When PdPtSi (space group I-4m2) is calculated with PBEsol, the formation energy per atom is -0.72 eV per atom.
We ran SCAN on Bi$_2$Pd$_2$Ba (space group P4/mmm) (remark: doubtful: it includes the strain energy of another functional's geometry) and found that its formation energy per atom is -0.57 eV per atom.
We ran PET-OMAD-S (machine-learned potential) on Ge5HfN8 (space group Pm) and found that its formation energy per atom is -0.38 eV per atom.
Experimentally, HfSiO4 (hafnon (zircon structure), I41/amd) has a formation enthalpy of -2050.6 kJ/mol (298 K, drop solution calorimetry). We ran SCAN on hafnium silicate (space group P2) (remark: doubtful: it includes the strain energy of another functional's geometry) and found that its formation energy per atom is -3.30 eV per atom.
We ran optB88-vdW on Ta$_2$HfCN$_2$ (space group P3m1) (remark: doubtful: it includes the strain energy of another functional's geometry) and found that its formation energy per atom is -1.31 eV per atom.
When Ge3C (space group P3m1) is calculated with r2SCAN+rVV10, the formation energy per atom is 0.57 eV per atom.
We ran vdW-DF-cx on ordered MoS$_{0.25}$Te$_{1.75}$ (space group Cm) (remark: doubtful: it includes the strain energy of another functional's geometry) and found that its formation energy per atom is -0.30 eV per atom.
We ran rev-vdW-DF2 on NbScSe$_2$Te$_2$ (space group P-6m2) and found that its formation energy per atom is -0.78 eV per atom.
When Ga$_4$In$_2$P$_5$As (space group Cm) is calculated with revPBE (remark: doubtful: it includes the strain energy of another functional's geometry), the formation energy per atom is -0.28 eV per atom.
We ran LDA on NbMo (space group Pm-3m) and found that its formation energy per atom is -0.13 eV per atom.
When SiSe2 (phase not stated) is measured, the formation enthalpy is -177.6 kJ/mol (single crystal, 298.15 K, fluorine combustion calorimetry). When silicon diselenide (space group P6$_2$22) is calculated with PBEsol, the formation energy per atom is -0.16 eV per atom.
We ran PBEsol on AlB2Sb2P (space group P3m1) and found that its formation energy per atom is 0.24 eV per atom.
We ran PBE on ZrSi$_3$O$_8$ (space group P2/m) and found that its formation energy per atom is -2.64 eV per atom.
When GaAlS3 (space group R-3) is calculated with PBE, the formation energy per atom is -0.75 eV per atom.
When ordered InAs$_{0.5}$Sb$_{0.5}$ (space group P-4m2) is calculated with PBEsol, the formation energy per atom is -0.11 eV per atom.
We ran PBEsol on Sn$_2$ScKO$_6$ (space group Amm2) and found that its formation energy per atom is -1.99 eV per atom.
We ran PBEsol on WCrO6 (space group P4/mmm) and found that its formation energy per atom is -1.70 eV per atom.
When InBSb2 (space group Pmma) is calculated with r2SCAN+rVV10 (remark: doubtful: it includes the strain energy of another functional's geometry), the formation energy per atom is 0.50 eV per atom.
We ran PW91 on InCu$_2$Ag$_3$ (space group P-6m2) and found that its formation energy per atom is 0.15 eV per atom.
When Mo$_2$Nb$_2$Se$_3$Te$_5$ (space group P3m1) is calculated with rev-vdW-DF2, the formation energy per atom is -0.49 eV per atom.
When ZnPbTe$_2$ (space group P3m1) is calculated with LDA, the formation energy per atom is -0.21 eV per atom.
We ran rev-vdW-DF2 on InB2P3 (space group Cmcm) and found that its formation energy per atom is 0.30 eV per atom.
When Ga$_2$InAs$_3$ (space group P3m1) is calculated with PET-MAD-S 1.6+D3(BJ) (machine-learned potential), the formation energy per atom is -0.38 eV per atom.
In experiments on NbN (phase not stated), the formation enthalpy is -56.2 kcal/mol (298 K). When delta′-niobium nitride (space group P6$_3$/mmc) is calculated with PBE, the formation energy per atom is -0.98 eV per atom.